DFT results

crystal, symmetry, system, functional, volume [Å³/atom]
Ba₂ScO₄, #139, -, r2SCAN+SOC, 16.5
ordered Cd₀.₂₅Hg₀.₇₅S₀.₂₅Se₀.₂₅Te₀.₅, #8, -, r2SCAN, 31.4
Sn₃S₂Se₄, #156, [0001] axis strained uniaxially by -1%, r2SCAN+D3(BJ), 25.0
Y₄AsP₂Se, #10, "(001) biaxial strain, ε = +0.75%", BEEF-vdW, 23.9
NbRh₃In₂, #123, -, HSE06, 16.1
ordered In₀.₇₅Al₀.₂₅As, #160, -, LDA, 26.2
TiAl₂Si, #63, -, rev-vdW-DF2, 15.5
YbWF₆, #225, -, SevenNet-0 (machine-learned potential), 19.3